First-principles data

Na2TiMoO6 (R3), -3% biaxial strain in the (0001) plane by PET-OMAD-S (machine-learned potential) -> cell volume per atom 11 Å³ per atom
monoclinic Sb4S3Te3 (No. 12), under uniaxial strain of +1.2% in the [001] direction by PBE+D3(BJ) -> strain energy per atom 0.641 meV/atom, stress along the uniaxial loading direction (positive for tension) 0.625 GPa
monoclinic Pb2STe (No. 6) by DFT (PBE) -> mean distance between the Pb site and its first-shell neighbors 2.836 Å
trigonal MgCdZn2S4 (No. 156), under uniaxial strain of +0.75% in the [11-20] direction by DFT (PBE) -> calculated electronic band gap 1.6 eV